Computed values

When the (101) surface of IrNiSn4 (P4/mmm) (7.2 Å film) is calculated with r2SCAN, the theoretical band gap is 0.00 eV.
When Nb₂S₅ (C2/c) is calculated with HSE06, the theoretical band gap is 0.90 eV.